Simulation summary

Calculations on GaAl3As4 (Cm) (Cm order with 46% unlike pairs) with PBEsol yield an E_rel (reference: Cm ordering, 42% unlike pairs) of 0.235 meV per atom.
With SevenNet-0+D3(BJ) (machine-learned potential), we obtain for InGa3As4 (Cm) (Cm order with 46% unlike pairs) an E_rel (reference: Cm ordering, 42% unlike pairs) of -2.917 meV per atom.
Calculations on monoclinic ordered AlP0.25As0.75 (Cc) with LDA (remark: doubtful: it includes the strain energy of another functional's geometry) yield an E_rel (reference: Cm ordering, 42% unlike pairs) of 0.010 meV per atom.
With HSEsol, we obtain for monoclinic ordered In0.75Al0.25As (Pm) (remark: doubtful: it includes the strain energy of another functional's geometry) an E_rel (reference: Cm ordering, 42% unlike pairs) of 4.839 meV per atom.
Calculations on monoclinic ordered Mg0.25Zn0.75O (Pm) with SevenNet-0 (machine-learned potential) yield an E_rel (reference: Cm ordering, 42% unlike pairs) of 0.250 meV per atom.
Calculations on monoclinic ordered Al0.25Ga0.75As (Cc) with PBE+D3(BJ) (remark: doubtful: it includes the strain energy of another functional's geometry) yield an E_rel (reference: Cm ordering, 42% unlike pairs) of 0.083 meV per atom.
With PBE, we obtain for In4AsP3 (Pm) an E_rel (reference: Cm ordering, 42% unlike pairs) of -0.844 meV per atom.
Calculations on monoclinic ordered CdSe0.25Te0.75 (Cm) (ordering with Cm symmetry, 46% of pairs unlike) with bond-order (force field) yield an E_rel (reference: Cm ordering, 42% unlike pairs) of -2.217 meV per atom.
Calculations on Nb3AsP2 (Cm) (Cm order with 50% unlike pairs) with LDA (remark: doubtful: it includes the strain energy of another functional's geometry) yield an E_rel (reference: Cm ordering, 42% unlike pairs) of -1.094 meV per atom.
With PBEsol, we obtain for SnSi3Ge4 (Cm) (Cm order with 46% unlike pairs) (remark: doubtful: it includes the strain energy of another functional's geometry) an E_rel (reference: Cm ordering, 42% unlike pairs) of -6.445 meV per atom.
Calculations on monoclinic ordered Al0.25Ga0.75N (Cm) (ordering with Cm symmetry, 46% of pairs unlike) with PET-OMAD-S (machine-learned potential) yield an E_rel (reference: Cm ordering, 42% unlike pairs) of -0.907 meV per atom.
Calculations on monoclinic ordered In0.75Ga0.25N (Cc) with SevenNet-0 (machine-learned potential) yield an E_rel (reference: Cm ordering, 42% unlike pairs) of -5.454 meV per atom.